formula, case, functional, remark, result
"layered hexagonal phase of AlN containing calcium at 8.33% and silicon at 8.33% of the cation sites, constrained to stay flat", "epitaxially strained to the (0001) plane of the wurtzite phase at -1% biaxial strain, single Al40Ca4Si4N48 SQS", r2SCAN+rVV10, -, V per cation 19.07 Å3; c/a 1.465; mean biaxial stress (tension positive) -39.0 GPa
GaAs(110) (clean surface), "C atom (in C2H6N; bonded to 3 H and N; one of 2 alike) of the adsorbed product of the step Hf(NMe2)4 → Hf(NMe2)3* + NMe2*, adsorbed at an areal density of 0.74/nm²", HSE06 ΔSCF on r2SCAN+rVV10 geometries, not checked against measurements; the product may have lower forms, C 1s core-electron binding energy shift (ΔCEBE) relative to C coordinated by 3 H and one N in the free TDMAH molecule -1.01 eV
underdense amorphous InGaZnO4 of density 4.75 g/cm³, "O atom (neighbours Zn at 1.99 Å (which has 3 O), Zn at 2.05 Å (3 O), In at 2.16 Å (5 O), In at 2.17 Å (5 O); 2.8 Å from the defect) at an O vacancy (charge 0; the missing O was bonded to 1 In and 3 Zn; nearest metals Zn at 1.6 Å, In at 1.6 Å, Zn at 2.3 Å, Zn at 3.0 Å and Zn at 3.1 Å), 1 eV line broadening, absolute energy scale set by the measured peak of ZnO", r2SCAN with a full core hole, not checked against measurements; a learned potential made the glass; includes a lasting rearrangement of the glass, O K-edge absorption cross section at the 1st of 3 peaks 1.02 Mb; peak absorption cross section at the oxygen K edge (2nd peak out of 3) 1.03 Mb; maximum cross-section of the 3rd of 3 peaks in the O K-edge absorption spectrum 0.56 Mb
solid Al(C11H20N2)(Me)3 (C11H20N2 has SMILES CC(C)(C)n1[c-][n+](C(C)(C)C)cc1), "molecular solid crystallizing in P21/c, primitive cell containing 4 formula units", rev-vdW-DF2, -, average aluminum–carbon bond length 2.054 angstrom; shortest intermolecular H···H distance 2.20 angstrom; shortest intermolecular C···C distance 3.40 angstrom; intermolecular d_min(C···H) 2.86 angstrom; intermolecular d_min(Al···C) 4.38 angstrom
polar orthorhombic (Pca21) ZrO2 with Mg on 3.12% of the cation sites and compensating vacancies on 1.56% of the O sites, "(001) film at -3% biaxial strain, one quasi-random Zr31MgO63 cell", r2SCAN+rVV10, not checked against measurements, "mean strain-clamped static permittivity, electronic plus ionic 23.4; clamped out-of-plane dielectric constant of the film (static) 27.9; mean optical dielectric constant 5.00; static dielectric constant for E ∥ a (long axis), clamped cell 19.3; ε_22(0), electronic plus ionic, at fixed strain 22.9; static relative permittivity ε_r along the polar c-axis at constant strain 27.9"
"Si(111), with one H on each top Si atom, after adsorbing 0.9 HCl per nm²", 1.15 nm² cell, HSE06//r2SCAN+rVV10, "a rebuilt layer, which a real surface needn't reach; r2SCAN+rVV10 missed its lab check on level shifts", "vacuum potential energy step change from the unmodified surface, relative to the deep-slab potential 0.34 eV"
"clean Si(001)-2×1, with its top two layers of Ge", "reaction SiH2Cl2(g) → SiHCl2* + H* (dissociative adsorption) at the two atoms of one dimer (bare Ge and bare Ge), 2.36 nm² cell", transition-state theory on r2SCAN+rVV10, this method missed its lab check on barriers, "log10 of the surface reaction rate constant in s⁻¹, starting from the adsorbed state, at 800 °C 9.0; log10 of the surface reaction rate constant in s⁻¹, starting from the adsorbed state, at 1000 °C 9.5"
a free-standing (112) film of 4 cation layers cut from tetragonal (P42/nmc) Hf0.5Zr0.5O2, "indexed on a 3.6 × 3.6 × 5.2 Å cell, Hf and Zr in alternate planes, bare", r2SCAN+rVV10, "not checked against measurements; the film left that phase as it relaxed, and what it became depends on the search", "effective coordination number in cation layer 1 from the surface, averaged over both faces 5.5; effective coordination number in cation layer 2 from the surface, averaged over both faces 6.4"
C at the Σ3 (111)[1-10] symmetric tilt grain boundary in bcc Mo, "interstitial, 2.91 solute atoms/nm²", r2SCAN, -, nearest-neighbour C–Mo spacing (minimum) 2.12 angstrom; q_Bader(C solute) -1.52 e; expansion normal to the boundary relative to the clean boundary 0.11 angstrom
cyclo[CH2CH2CH2CHCH] adsorbed on Co(0001), -, rev-vdW-DF2, this method missed its lab check on binding energies, harmonic Gibbs free energy of adsorption at 10 Pa and 200 °C 0.13 eV; harmonic Gibbs free energy of adsorption at 10 Pa and 300 °C 0.40 eV; harmonic Gibbs free energy of adsorption at 10 Pa and 400 °C 0.68 eV
SiH3SiH2* on Si-terminated IrSi(011) (setting with b < a < c), -, RPBE//rev-vdW-DF2, the same calculation in rev-vdW-DF2 missed its lab check; an adsorbate has partly split, formation energy with SiH4(g) and H2(g) as reference states -1.16 eV
non-crystalline Al2O3 with 7.2 surface OH groups per square nanometer, "reaction OH* + HCOOH → O2CH* + H2O, 1.11 nm² periodic slab, gas held at 10 Pa", transition-state theory on HSE06-D3(BJ)//r2SCAN+rVV10, r2SCAN+rVV10 missed its lab check on sticking probabilities; one patch of a glass that a learned potential made; the slab has a lower form; with estimated vibrations, "decadic logarithm of the reverse reaction rate constant, k in s⁻¹, at 250 °C 12.0; log10 of the reaction probability per surface collision at 250 °C -0.3"
amorphous GaF3 (a-GaF3), "reaction Ga(CH3)3* → Ga vacancy + Ga(CH3)3(g) at a top Ga atom (originally bonded to 5 F), 1.39 nm² surface cell", r2SCAN+rVV10, not checked against measurements; a state may be metastable; one site of one small amorphous model, energy to desorb the etch product 1.99 eV
atomic Cl adsorbed on bare β-Ga2O3(010), coverage 0.73 per nm², r2SCAN+rVV10, "not checked against measurements; the gap nearly closes, so it's sensitive to the cell and method; the surface is metastable, as it has a lower form", "energy of adsorption, negative when adsorption is favorable -2.77 eV; E_ad referenced to 0.5 Cl2 -1.46 eV"
fourth intermediate in the aqueous cleavage of the Si-N bond of Si(NHSiH3)F2-NHSiH3 (a cluster model of silicon nitride) by HF2⁻, "3 further explicit waters, etchant at 1 mol/L, associative path; at this point: adduct", ωB97M-V/SMD//B3LYP-D4, -, WBI(Si–N_leaving) 0.41; IAO-derived charge of the silicon center 1.92 e; IAO charge on the leaving N -0.94 e
zinc blende Al0.75Sc0.25N with La on 4.17% of the cation sites, "stress-free, one quasi-random Al34Sc12La2N48 cell", r2SCAN, not checked against measurements, a-axis lattice parameter 4.545 angstrom
an O vacancy near the interface of amorphous HfO2 on amorphous InGaZnO4, "1.9 Å into the amorphous HfO2 from interface 1, total charge +1, reaction: H in the O vacancy → the vacancy + H on a nearby anion", r2SCAN, one path at one site in one model; only H's modes are counted; not checked against measurements, "ZPE correction to the forward barrier (H) -0.117 eV; ZPE correction to the forward barrier (D) -0.083 eV; change in reverse barrier height due to zero-point energy, H case -0.221 eV; zero-point correction to the reverse barrier with deuterium -0.157 eV; ΔZPE of reaction for H 0.104 eV; zero-point energy contribution to ΔE of reaction, with deuterium 0.074 eV"
P6_3mc GaN with a substitutional S_N concentration of 6.1×10²⁰ cm⁻³ (1.39% of N sites), "periodically doped with neutral impurities, r2SCAN cell parameters from before doping, excluding SOC", TASK on r2SCAN geometries, the same calculation in HSE06 missed its lab check, Fermi energy measured from the top of the valence band 3.922 eV; optical band gap widening 1.066 eV; electron optical mass 0.365 m₀; bare plasma frequency ω_p 1.52 eV
"I⁻ formation from gaseous SiOI2 by electron-induced ion-pair dissociation, leaving SiOI⁺", -, B2GP-PLYP-D3(BJ)//ωB97X-D3(BJ), not checked against measurements, minimum energy thermochemically required for the reaction at 0 K 8.42 eV
the gas-phase dissociative electron attachment e⁻ + NbOBr3 → NbBr3⁻ + O, -, r2SCAN-D4//ωB97X-D3(BJ), not checked against measurements, minimum energy thermochemically required for the reaction at 0 K 5.46 eV
bulk SiGe (F-43m) in which 3.7% of the silicon sites are occupied by carbon (impurity density 8.7×10²⁰ cm⁻³), "non-SOC calculation, ordered alloy host at its undoped r2SCAN lattice constants, periodic neutral impurity array", HSE06 on r2SCAN geometries, not checked against measurements, ratio of free-carrier concentration in the host bands to dopant concentration 0.00; calculated undoped host band gap 1.100 eV
regular Si-N bond near the interface of nitrided SiO2 on the polar faces of 4H-SiC, "0.3 Å into the amorphous SiO2 from interface 1, the Si face, (0001), of 4H-SiC against nitrided SiO2, total charge 0, reaction: Si-N + H2 → Si-H + H-N", r2SCAN, "one path at one site in one model; more than one step, with one saddle converged; not checked against measurements", E_TS − E_IS 1.89 eV; reverse energy barrier 1.14 eV
amorphous SiBCN with 8% H (modelled as Si28B24N54C8H10), "reaction Si-N + H2 → Si-H + H-N of one molecule with one Si-N bond, at one 1.82 Å bond picked for a low transition state, with the attacked Si bonded to 4 N, and the leaving N to 1 B and 2 Si at angles of 78° and 136° to the bond", PBE0-D3(BJ) on r2SCAN+rVV10 geometries, the glass is a bond-switching model; this glass's gap and easiest reactions may be those of defects, calculated HOMO–LUMO gap at Γ of the initial molecule-free cell 4.09 eV
amorphous In-Zn oxide (In:Zn = 1:5), "Zn atom (bonded to 4 O; to 5 O without the defect; 2.28 Å from the defect) at an O vacancy (charge 0; the missing O was bonded to 3 In and 2 Zn; nearest metals In at 1.5 Å, Zn at 2.2 Å, Zn at 2.3 Å, In at 2.6 Å and In at 2.6 Å)", HSE06 on r2SCAN geometries, such values missed their lab check; a learned potential made the glass, ⁶⁷Zn quadrupolar coupling constant C_Q 13.3 MHz